compound & case & method & remark & result \\
\hline
the reaction N2H4* → NH2NH* + H* on Mo(110) precovered with 2.9 (CH3)3CN per nm² & 1.75 nm² cell & harmonic transition-state theory on optB88-vdW//rev-vdW-DF2 & the same calculation in rev-vdW-DF2 missed its lab check on clean surfaces' barriers & decadic logarithm of the forward rate coefficient in s⁻¹ at 200 °C 9.3; decadic logarithm of the forward rate coefficient in s⁻¹ at 300 °C 10.0; decadic logarithm of the forward rate coefficient in s⁻¹ at 400 °C 10.5; lg(k$_{rev}$/s⁻¹) at 300 °C, site-normalised, unit coverages -3.7 \\
H-terminated Si(110) (one H per surface Si atom) & etch step Br2(g) → Br (on a further Si) + Br (on the site's own Si), with the surface's Si-Si parted, and Si-H formed (the first reaction of Br2 near the Si-H end group's bond of (*Si)(*SiH)2SiH), 1.25 nm² cell & transition-state theory on HSE06-D3(BJ)//r2SCAN+rVV10 & r2SCAN+rVV10 missed its lab check on barriers; a lower path may exist; another bond may react more easily & log10 of the rate of passage through the TS in s⁻¹ per free site from the gas-phase reactant at 1 Torr and 25 °C -8.6; log10 of the rate of passage through the TS in s⁻¹ per free site from the gas-phase reactant at 1 Torr and 250 °C -3.7; log10 of the rate of passage through the TS in s⁻¹ per free site from the gas-phase reactant at 1 Torr and 600 °C -0.9; log10(k/s⁻¹) for barrier crossing from the adsorbed state at 25 °C -2.9; log10(k/s⁻¹) for barrier crossing from the adsorbed state at 250 °C 3.9; log10(k/s⁻¹) for barrier crossing from the adsorbed state at 600 °C 7.6 \\
splitting of Zr(OH)$_3$-OZr(OH)$_3$ (ZrO$_2$ model cluster) at the Zr–O bond by H$_2$O$_2$ (its O–O bond remaining unbroken) under aqueous conditions & 3 further explicit waters, etchant at 1 mol/L, a path on which the metal first binds the new group & ωB97M-V/C-PCM//B3LYP-D4 & this method missed its lab check; the metal has fewer neighbors than in many solids, so may react far more easily than its film; the metal may hold too few waters; ωB97M-V's barriers on metals are below measured ones; forms with a further bridge, which can be much lower, were left out & Gibbs free energy barrier at 25 °C (largest rise from the reactants or any preceding minimum) 55.0 kJ mol⁻¹; log10 of the Eyring rate constant per bond (s⁻¹) at 25 °C and 1 M etchant 3.2 \\
In-Ga-Zn oxide (amorphous, 1:3:6 metal atomic ratio) & Zn atom (bonded to 5 O; 3.74 Å from the defect) at an O vacancy (charge 0; the missing O was bonded to 1 Ga and 2 Zn; nearest metals Zn at 1.3 Å, Ga at 1.6 Å, Ga at 2.8 Å, Zn at 2.9 Å and Zn at 3.4 Å) & r²SCAN & not checked against measurements; a learned potential made the glass; with the core hole its sign may differ & initial-state Zn 1s core-level shift (CLS) from the mean Zn binding energy in the defect-free film 0.50 eV; initial-state Zn 1s core-level binding energy shift relative to the same atom in the defect-free structure 0.23 eV \\